First-principles data

According to HSE, the (110) facet of B2 KF (film thickness 13.5 Å) has a mean distance to the nearest neighbour of 2.765 Å, a distance between the film's outermost nuclei of 11.36 Å and a shortest distance between two atoms of 2.745 Å.

At the r²SCAN+rVV10 level, a Fr_Rb^0 center in Ag3Rb2FrSb2 (space group R-3m) (32 atoms/cell) shows a calculated widest gap near the Fermi level of 1.334 eV and a calculated gap between filled and empty levels of 1.334 eV.

At the r²SCAN level, LaPd4Al3 (space group C2/m) shows a lattice constant a of 7.417 Å, a lattice constant b of 4.280 Å, a lattice constant c of 9.262 Å, a density of 7.566 g/cm³, a mean distance to the nearest neighbour of 2.620 Å and a mean distance from Pd to its 4 nearest neighbours of 2.581 Å.

According to HSE, HfTiSi2 (space group C2) has an elastic Debye temperature of 483.3 K.

According to r²SCAN, orthorhombic HfSrO3 (space group Pnma) has a lattice constant a of 5.798 Å, a lattice constant b of 8.164 Å and a lattice constant c of 5.769 Å. Experiment gives it a = 4.069 Å (perovskite, on the paper's own axes).

At the r²SCAN level, Rb3Te2Se (space group P3) (remark: doubtful: the cell and its end members may not have kept one structure) shows an energy of mixing from RbSe and RbTe in the P-62m structure of 6.509 meV/atom.

According to MACE-MPA-0 (machine-learned potential), a neutral Au vacancy in SrAuBi (space group P63mc) (24-atom cell, from the pure elements) has a formation energy of 0.46 eV.

At the r²SCAN level, RhIr3Y2 (space group R-3m) shows a calculated band gap of 0.00 eV.

According to HSE, BaIrP (space group P213) has a density of states within about 0.4 eV of the Fermi level of 0.246 states/eV per atom.

According to HSE06+BSE, the (010) facet of Au2Ag2AsF (space group Fdd2) (film thickness 3.6 Å) has a binding energy of the lowest direct exciton of 0.694 eV and an energy of the lowest bright exciton of 1.416 eV.

According to GGA-PBEsol, NbRb2Cl6 (space group Fm-3m) has a density of states within about 0.4 eV of the Fermi level of 0.769 states/eV per atom.

According to HSE, the (001) facet of Al2CoRu2 (space group I4/mmm) (film thickness 21.1 Å) (remark: doubtful: it includes the strain energy of another functional's geometry) has a surface energy of 1.27 J/m2.